{"formula": "3C-SiC", "sg": "F-43m", "case": "Ru on C's site, neutral", "xc": "PBEsol", "remark": "from a small supercell, whose images affect the defect strongly", "d(Ru–Si) for the 4 closest Si atoms [Å]": 2.17, "Ru–Si bond-stretching stiffness for each of the 4 Si atoms closest to Ru [eV/Å²]": 19.1}
{"formula": "zinc-blende GeSi", "sg": "F-43m", "case": "Ru on Ge's site, ordered model, neutral", "xc": "PBEsol", "remark": "from a small supercell, whose images affect the defect strongly", "d(Ru–Si) for the 4 closest Si atoms [Å]": 2.30, "Ru–Si bond-stretching stiffness for each of the 4 Si atoms closest to Ru [eV/Å²]": 10.2}